DFT results

| Crystal | System | Functional | Remark | Result |
|---|---|---|---|---|
| pristine (001) facet of m-HfO₂ | surface Hf atom (bonded to 5 O, and to Cl of the adsorbate; 0.9 Å below the adsorbate-free surface's top heavy atom; Hf-O 1.93 to 2.18 Å, Hf-adsorbate Cl 2.79 Å) beside reacted Si2Cl6 (split into Cl4Si2 (on O) and 2 × Cl (on Hf)), adsorbate coverage of 0.95 per nm² | r²SCAN ΔSCF on r²SCAN+rVV10 geometries | its lab check passed, but had no case like this; the surface is metastable, as it has a lower form; its calibration, in a metal, may not carry over; other products may be lower; less sure for a transition metal in a compound | Hf 4f7/2 binding energy (referenced to the vacuum level of the adsorbate-free surface, calibrated to one measured line) 22.29 eV |
| low-cristobalite SiO₂(101) (single-silanol coverage: 4.9 nm⁻²) | band of the antisymmetric deformation of CH3 bonded to C (6 modes per cell) at the reacting site after the step O-HfCl3* + tBuOH → O-HfCl2(OtBu)* + HCl (earlier: HfCl4 binds at O-H and loses Cl as HCl), A_cell = 1.6 nm² | rev-vdW-DF2 | such values missed their lab check in r2SCAN+rVV10; the product may have lower forms | harmonic band position averaged over modes with intensities as weights 1451 cm^-1 |